Calculations on Ba4RhAsBrCl (P2/m, No. 10) (+1% [010] uniaxial strain) with r²SCAN (remark: without LO-TO splitting) yield a highest-frequency Γ mode without LO–TO splitting of 151 cm⁻¹. With PBEsol, we obtain for Pb2WO5 (C2/c, No. 15) a formation enthalpy of -1.73 eV/atom. Calculations on PdIn2SnBi (P3m1, No. 156) with SG4 yield a lowest optical phonon frequency at Γ (imaginary shown as negative) of 58.34 cm⁻¹. Calculations on AgHSe (Aem2, No. 39) with LDA yield a computed bandgap energy of 0.50 eV. Calculations on Rh7Ga (Fm-3m, No. 225) with r²SCAN yield a volume per atom of 13.7 Å³ per atom. With PBEsol, we obtain for LaHfRh2 (P4/mmm, No. 123) a mean density of states in a window of roughly ±0.2 eV centred on EF of 0.809 states/eV per atom, a Fermi velocity averaged over the Fermi surface of 3.281 10⁵ m/s, a Voigt–Reuss–Hill shear modulus of 32.55 GPa, a modulus of elasticity (Hill average) of 90.26 GPa, an elastic stiffness constant C11 of 178.0 GPa and an elastic stiffness constant C12 of 104.2 GPa. Calculations on YAgNi (Imma, No. 74) with r2SCAN+rVV10 yield a formation enthalpy of -0.18 eV/atom. With PBEsol, we obtain for LaNi3Zn2 (Cmmm, No. 65) a mean density of states in a window of roughly ±0.2 eV centred on EF of 0.627 states/eV per atom, a Voigt–Reuss–Hill shear modulus of 49.09 GPa, a modulus of elasticity (Hill average) of 130.1 GPa, a directionally averaged bare plasma frequency of 4.169 eV, a direction-averaged ρλ of 11.71 10⁻¹⁶ Ω m² and a ν (Hill average) of 0.325. With r2SCAN+D3(BJ), we obtain for NbPt2S5Se (P3m1, No. 156) (remark: without LO-TO splitting) a highest-frequency Γ mode without LO–TO splitting of 366 cm⁻¹. Calculations on Ba2CaCdC4O12 (Pm, No. 6) with SevenNet-l3i5+D3(BJ) (machine-learned potential) yield a lowest optical phonon frequency at Γ (imaginary shown as negative) of 53.69 cm⁻¹. Calculations on monoclinic V6C5 (C2/m, No. 12) with PBEsol yield a bulk elastic modulus of 255 GPa. With HISS, we obtain for rubidium tetrachlorochromate(II) (I4/mmm, No. 139) (remark: doubtful) a computed bandgap energy of 2.50 eV. With r²SCAN, we obtain for Ba3GeO (Imma, No. 74) a volume per atom of 31.0 Å³ per atom. With AM05, we obtain for Zr2FeRh (P4/mmm, No. 123) a mean density of states in a window of roughly ±0.2 eV centred on EF of 0.712 states/eV per atom, a Fermi velocity averaged over the Fermi surface of 3.972 10⁵ m/s, a spin polarisation of the electronic states near the Fermi level of 30.22 % and a max. atomic spin moment ms of 0.991 Bohr magnetons. Calculations on ScZn3 (Fm-3m) with HISS yield a volume per atom of 16.0 Å³ per atom. With r²SCAN, we obtain for GeSi9C2 (Pmm2) (+0.8% uniaxial strain along [100]) a maximum first-shell bond length around carbon of 2.070 Å and a strain averaged over the two transverse directions of -0.194 %.